Calculated properties

h-BN, Be incorporated on the B sublattice neighboring C incorporated on the B sublattice, expt. lattice, Q = -1, spin state S = 1/2, point symmetry ≈ Cs | DD-PBE0 on HSE06 geometries | net spin on all the B atoms 0.35 electrons | net spin on all the Be atoms 0.01 electrons | net spin on all the C atoms 0.51 electrons | net spin on all the N atoms 0.13 electrons